TASK on r2SCAN geometries gives hexagonal SiC (4H, P6₃mc) with 1.0×10²¹ P atoms/cm³ occupying 2.08% of the Si positions (dopants: neutral and periodic, site: quasi-cubic, neighbors: 4 C, lattice: undoped r2SCAN, site symmetry: 3m, SOC: off) (remark: not checked against measurements; another form is close in energy, and other methods may prefer it) an electron Fermi energy (EF − Ec) with the donors replaced by host atoms and their electrons compensated by jellium of 0.382 eV.